Computed values

DFT (r2SCAN) run on substitutional As on the Ga site near the As-terminated In0.5Ga0.5As(001) surface covered with Al2O3, 5.5 Å below the upper Al2O3/As-terminated In0.5Ga0.5As(001) interface (interface 1), in the In0.5Ga0.5As (remark: one site in one model; the same calculation in HSE06 missed its lab check) finished: Fermi level position above the In0.5Ga0.5As VBM where the stable charge state changes between +1 and 0 = 0.03 eV